At the r²SCAN level, Ga2 In1 La4(10-11) (space group #166) (8.9 Å film) shows an average DOS within approximately ±0.2 eV of the Fermi level of 0.716 states/eV per atom. At the r²SCAN level, a neutral silicon interstitial (Siᵢ) in As2 Nb1 Si2 Zr1 (space group #99) (24-atom cell, from the pure elements) shows a formation energy of 2.91 eV. According to r2SCAN+rVV10+SOC, calcium replacing strontium (Ca_Sr) (site 2 of 2) in Cu2 O8 Sr5 (space group #139) (1 in 15) has a ΔE_sub of -0.20 eV. According to r²SCAN, strontium replacing cesium (Sr_Cs) (5-fold site) in Cs3 Mn1 O3 (space group #1) (1 in 12) has an a of 7.127 Å, a length of lattice vector b of 7.216 Å, a c-axis lattice parameter of 7.237 Å, an average bond length at the dopant site (5 nearest neighbors) of 2.547 Å and a relative change in mean atomic volume of -1.703 %. According to GGA-PBEsol, Ca1 H4 O6 Se1 (space group #15) has an E_form of -1.43 eV/atom. When it is measured, the formation enthalpy is -1709 kJ/mol (powder, 298 K, solution calorimetry). According to r²SCAN, F6 Hf1 Rb2(11-20) (space group #164) (6.1 Å film) has a γ_surf of 0.32 J/m². At the HSE06 level, the (100) surface of avogadrite (KBF4) (space group Pnma) (8.6 Å film) shows a calculated E_gap of 9.35 eV. According to GGA-PBEsol, Ag2 Ba2 Se5 Th1(010) (space group #12) (6.5 Å film) has a γ_surf of 0.77 J/m². At the HSE06 level, Al1 Li1 Te2 (space group #122) shows a calculated E_gap of 3.13 eV. According to r²SCAN, a neutral selenium vacancy defect (Vac_Se) in S2 Se1 Y3 (space group #164) (24-atom cell) has an average outward displacement of the defect's nearest neighbors of -0.077 Å and a maximum host-atom displacement of 0.080 Å. According to GGA-PBEsol, Ca2 Hf3 O8(110) (space group #12) (10.9 Å film) has an ionization energy of 6.00 eV. At the TASK level, a neutral potassium vacancy defect (Vac_K) in B3 H8 K1 (space group #63) (72-atom cell) shows a calculated maximum bandgap in the neighbourhood of the Fermi energy of 7.492 eV and a calculated ε(lowest unoccupied) − ε(highest occupied) of 0.000 eV. At the BEEF-vdW level, Au1 Hf2 Rh2(100) (space group #127) (11.0 Å film) (remark: doubtful: it includes the strain energy of another functional's geometry) shows a γ_surf of 1.71 J/m². According to r²SCAN, a neutral Nb vacancy (8-fold site) in Nb2Te3 (space group P21/m) (30-atom cell) has an average outward displacement of the defect's nearest neighbors of -0.020 Å and a maximum host-atom displacement of 0.319 Å. At the N12 level, Mn2Rh9Ni (space group P4/mmm) shows an average DOS within approximately ±0.4 eV of the Fermi level of 1.418 states/eV per atom, a spin polarization around the Fermi energy of 28.03 % and a highest spin magnetic moment among all atomic sites of 2.771 μB. According to r²SCAN, a neutral O vacancy (3-fold site) in a sheet of AgSeO3 (20-atom cell) has an average DOS within approximately ±0.4 eV of the Fermi level of 0.365 states/eV per atom. According to r²SCAN, neutral antisite cobalt on the sulfur sublattice (Co_S) (3-fold site) in Co4 In1 S8 (space group #216) (26-atom cell) has an average DOS within approximately ±0.4 eV of the Fermi level of 0.557 states/eV per atom, a spin polarization around the Fermi energy of -7.11 %, a M_tot per cell of 2.249 μB and a highest spin magnetic moment among all atomic sites of 2.058 μB. According to GGA-PBEsol, Hf1 Mo1 O6 Zr1 (space group #8) has a spectral reflectance at 589 nm of 20.17 %, a real refractive index (589 nm) of 2.583, a k at 589 nm of 0.321, a real refractive index (193 nm) of 2.454 and a k at 193 nm of 1.046. According to PET-OMAD-S (machine-learned potential), Cu4Si2Se5S (space group Cm) has an E_form of -0.30 eV/atom. At the r²SCAN level, Sc5Pt4Ga (space group P4/mmm) shows an a of 3.305 Å and a c-axis lattice parameter of 16.43 Å. According to HSE06, Na2 Ni2 S4 Ti1 (space group #12) (remark: doubtful: it includes the strain energy of another functional's geometry) has an E_form of -1.00 eV/atom. According to r²SCAN, cobalt replacing iridium (Co_Ir) in Al2 Ir1 La1 (space group #160) (1 in 16) has an a of 4.359 Å, a c-axis lattice parameter of 15.99 Å, an average bond length at the dopant site (7 nearest neighbors) of 2.547 Å and a relative change in mean atomic volume of -0.384 %. At the GGA-PBEsol level, sodium replacing strontium (Na_Sr) in As3 Ge1 Pd4 Sr2 (space group #21) (1 in 6) shows a ΔE_sub of 2.04 eV. According to HSE06, ScIrCoGa (space group F-43m) has an average DOS within approximately ±0.4 eV of the Fermi level of 0.161 states/eV per atom.